Calculated properties

otherwise clean Si(001)-2×1, reaction SnH2* → SnH* + H* (decomposition of an adsorbed fragment; the group's H moves to a surface Si atom that is bonded to its site) bridging neighbouring atoms of two dimers in one row (Si and Si), 2.36 nm² cell
functional: transition-state theory on RPBE//r2SCAN+rVV10
remark: r2SCAN+rVV10 missed its lab check on barriers; a state with two lone dangling bonds may have a lower, spin-polarized form
log10 of the rate constant in s⁻¹ at 400 °C: 10.4
log10 of the rate constant in s⁻¹ at 600 °C: 11.0
log10 of the rate constant in s⁻¹ at 800 °C: 11.3
log10 of the rate constant in s⁻¹ at 1000 °C: 11.6

α-cristobalite SiO2(101) with 4.9 single silanols per nm², reaction O-H* + Sb(OEt)3 → O-Sb(OEt)2* + EtOH (first ligand exchange), 1.63 nm² cell
functional: transition-state theory on ωB97M-V//r2SCAN+rVV10 with a CCSD(T) cluster correction
remark: r2SCAN+rVV10 missed its lab check on barriers; a lower path may exist
log10 of the rate constant in s⁻¹ from the adsorbed state at 100 °C: 4.3
log10 of the rate constant in s⁻¹ from the adsorbed state at 200 °C: 6.1
log10 of the rate constant in s⁻¹ from the adsorbed state at 300 °C: 7.2
log10 of the rate constant in s⁻¹ from the adsorbed state at 400 °C: 8.0

H-terminated Si0.5Ge0.5(001)-(2×1) apart from the reaction site, pseudomorphically strained to Si (−2.0%), reaction SiHCl3(g) → SiHCl2* + Cl* (dissociative adsorption) at the two atoms of one dimer (bare Si and bare Si), cell cross-section 2.36 nm² parallel to the surface
functional: transition-state theory on HSE06-D3(BJ)//r2SCAN+rVV10
remark: r2SCAN+rVV10 missed its lab check on barriers; one random arrangement of the alloy
log10 of the rate constant in s⁻¹ from the adsorbed state at 800 °C: 10.7
log10 of the rate constant in s⁻¹ from the adsorbed state at 1000 °C: 10.9